{"compound": "Sn₃Cu₂Ag₁₀Sb", "space_group": "Pm", "system": "neutral V_Ag (site 6 of 10), 32-atom cell", "method": "DFT-r2SCAN", "near-Fermi-level density of states (DOS, window half-width ≈ 0.4 eV) [states/eV per atom]": 0.275}